Calculated properties

PBE0 predicts that rhombohedral Sm (remark: 4f moments left out) has a spin magnetic moment μS on the samarium atom of 0.31 Bohr magnetons. Experiment gives it an ordered moment of 0.1 μB (rhombohedral, for Sm).